NiFeCaAs$_2$ (I-4m2), (100) facet, 7.9 Å slab / WC (remark: not the ground state) / density of states within about 0.2 eV of the Fermi energy: 0.756 states/eV per atom / spin polarisation in the vicinity of the Fermi level: -11.82 % / maximum site-projected spin moment: 2.399 Bohr magnetons
MnPd2Ga, (100) film, about 8 Å thick ({110} on the underlying tetragonal axes), with In for the outermost Ga / HSE06 (remark: doubtful) / spin polarisation in the vicinity of the Fermi level: -4.57 %